Sr3Zn4Ge4 (Immm) by r2SCAN -> electric field gradient Vzz at Zn -2.53 ×10²¹ V/m², EFG asymmetry parameter η at the Zn site 0.96, magnitude of the Zn quadrupole coupling constant 7.45 MHz, highest NQR transition frequency for Zn 1.98 MHz
CaLaMnMoO6 (Pc) by r2SCAN+U -> electric field gradient Vzz at Ca -2.59 ×10²¹ V/m², EFG asymmetry parameter η at the Ca site 0.38, magnitude of the Ca quadrupole coupling constant 2.55 MHz, highest NQR transition frequency for Ca 0.539 MHz, electric field gradient Vzz at La -12.1 ×10²¹ V/m², EFG asymmetry parameter η at the La site 0.11
YSc2Pd4In (R-3m) by r2SCAN -> electric field gradient Vzz at Y 1.80 ×10²¹ V/m², EFG asymmetry parameter η at the Y site 0.00, electric field gradient Vzz at Sc 1.01 ×10²¹ V/m², EFG asymmetry parameter η at the Sc site 0.00, magnitude of the Sc quadrupole coupling constant 5.36 MHz, highest NQR transition frequency for Sc 1.15 MHz
orthorhombic CrI2 by r2SCAN+U+rVV10 -> electric field gradient Vzz at Cr -4.61 ×10²¹ V/m², EFG asymmetry parameter η at the Cr site 0.01, magnitude of the Cr quadrupole coupling constant 16.7 MHz, highest NQR transition frequency for Cr 8.37 MHz
Au3 Ba2 Pd1 Zn4 (P-4m2, tetragonal) by r2SCAN -> electric field gradient Vzz at Ba -1.88 ×10²¹ V/m², EFG asymmetry parameter η at the Ba site 0.27, magnitude of the Ba quadrupole coupling constant 10.7 MHz, highest NQR transition frequency for Ba 5.42 MHz, electric field gradient Vzz at Pd 7.38 ×10²¹ V/m², EFG asymmetry parameter η at the Pd site 0.00
MgRh2PdC (P4/mmm) by r2SCAN -> electric field gradient Vzz at Mg -0.36 ×10²¹ V/m², EFG asymmetry parameter η at the Mg site 0.00, magnitude of the Mg quadrupole coupling constant 1.73 MHz, highest NQR transition frequency for Mg 0.519 MHz, electric field gradient Vzz at Rh -2.59 ×10²¹ V/m², EFG asymmetry parameter η at the Rh site 0.72
Ba1 C2 O6 Pb1 (C2/c, monoclinic) by r2SCAN -> electric field gradient Vzz at C 2.93 ×10²¹ V/m², EFG asymmetry parameter η at the C site 0.11
Au4 In1 Sn5 (Immm, orthorhombic) by r2SCAN -> electric field gradient Vzz at In 28.0 ×10²¹ V/m², EFG asymmetry parameter η at the In site 0.42, magnitude of the In quadrupole coupling constant 523 MHz, highest NQR transition frequency for In 85.8 MHz